compound & system & method & remark & switching barrier [meV per 10-atom cell] \\
\hline
a CuInP2S6-type monolayer of CuGaP2S6 & uniform polarization reversal at fixed lattice & PBEsol in Quantum ESPRESSO on VASP's geometries & not checked against measurements & 198.46 \\